Calculated properties

| compound | symmetry | system | functional | remark | substitution energy [eV] |
|---|---|---|---|---|---|
| Mo1 S2 Se6 W3 | #8 | Nb on the W site (Nb_{W}) (next to 6 Se), 1 out of 6 | optB88-vdW | doubtful: it includes the strain energy of another functional's geometry | -0.82 |